| crystal | symmetry | theory | result |
|---|---|---|---|
| IrV3O9 | C2/c, No. 15 | r²SCAN+U | conduction-band effective mass along the [10−1] axis 1.6 m_0; electron mass parallel to the b-axis 3.2 m_0; effective mass of electrons at an angle of 22° to [101] 5.2 m_0 |
| Na2GeSiS4 | Pmn21, No. 31 | r²SCAN | electron effective mass along the a axis 0.37 m_0; electron mass parallel to the b-axis 0.63 m_0; electron effective mass m_e* along the c direction 1.2 m_0 |
| KAl9O14 | P21/c | r²SCAN | electron effective mass in a direction tilted 19 degrees from the perpendicular to the ab plane 0.47 m_0; electron effective mass perpendicular to that direction 0.43 m_0 |
| cadmium formate dihydrate | P21/c, No. 14 | r²SCAN+rVV10 | electron effective mass at 13° from the c axis 1.9 m_0; m_e* (13° from a*) 2.6 m_0; electron mass parallel to the b-axis 10 m_0 |
| Rb2PdI2Cl2 | Pmm2, No. 25 | r²SCAN+rVV10 | electron mass parallel to the b-axis 0.50 m_0; electron effective mass m_e* along the c direction 0.65 m_0; electron effective mass along the a axis 6.1 m_0 |
| C10H14N4O2 | Cc, No. 9 | r²SCAN+rVV10 | electron mass 12° off the a-axis 1.8 m_0; electron effective mass in a direction tilted 12 degrees from the perpendicular to the ab plane 3.0 m_0 |
| Tl3UF8 | I4/mmm, No. 139 | r²SCAN+U | conduction-band effective mass parallel to the ab plane 34 m_0; electron effective mass m_e* along the c direction 48 m_0 |
| K4ThMo4O16 | I41/a | r²SCAN | conduction-band effective mass parallel to the ab plane 2.4 m_0; electron effective mass m_e* along the c direction 3.9 m_0 |
| Co3OF5 | P-1, No. 2 | r²SCAN+U | effective mass of electrons at an angle of 17° to [1−10] 4.0 m_0; electron effective mass at 10° from the c axis 11 m_0; effective mass of electrons at an angle of 20° to [110] 26 m_0 |
| Li2Ni5O10 | C2/m, No. 12 | r²SCAN+U | effective mass of electrons at an angle of 5° to [101] 1.7 m_0; electron mass parallel to the b-axis 2.4 m_0; effective mass of electrons at an angle of 2° to [10−1] 4.4 m_0 |
| NaLuP2S6 | P-1, No. 2 | r²SCAN | electron effective mass at 42° from the normal to the ac plane 0.63 m_0; electron effective mass at 42° from the c axis 1.6 m_0; electron mass 3° off the a-axis 2.6 m_0 |
| C11H18N8O3 | Pmn21 | r²SCAN+rVV10 | electron effective mass m_e* along the c direction 14 m_0; electron effective mass along the a axis 14 m_0 |
| Na2VCl4 | Cmmm, No. 65 | r²SCAN+U | electron effective mass m_e* along the c direction 1.5 m_0; electron effective mass along the a axis 4.1 m_0 |
| Rb2YGaBr6 | P21/c | r²SCAN+rVV10 | electron mass parallel to the b-axis 0.59 m_0; electron mass 2° off the a-axis 0.99 m_0; electron effective mass in a direction tilted 2 degrees from the perpendicular to the ab plane 2.5 m_0 |
| Rb2KTlCl4 | P2/m, No. 10 | r²SCAN+rVV10 | electron mass parallel to the b-axis 0.50 m_0; electron effective mass in a direction tilted 14 degrees from the perpendicular to the ab plane 0.67 m_0; electron mass 14° off the a-axis 1.3 m_0 |
| Fr2H2Se | C2/c | r²SCAN+rVV10 | electron mass parallel to the b-axis 0.45 m_0; electron mass 7° off the a-axis 0.47 m_0; electron effective mass in a direction tilted 7 degrees from the perpendicular to the ab plane 0.49 m_0 |